The initial uptake of WF6 after the inhibitor (dimethylamino)trimethylsilane (100 Pa; a full layer wherever it stays) on bare TiN(100) vs. a-SiO₂, σ(OH) = 4.1 nm⁻² (precursor partial pressure 10 Pa) was studied in transition-state theory on rev-vdW-DF2//r2SCAN+rVV10 (no better than guessing on published processes) (remark: this method missed its lab check on sticking probabilities; first steps on ideal surfaces, not a film's selectivity; one patch of a glass that a learned potential made; the limits are for a further step that takes 1 s or no time; the slab has a lower form; this approach missed its lab check on selectivity), where its lower limit of log10 of the uptake rate on TiN(100) over that on SiO₂ at 250 °C equals 13.7 and its log10(r_TiN(100)/r_SiO₂) upper bound (250 °C) equals 19.5.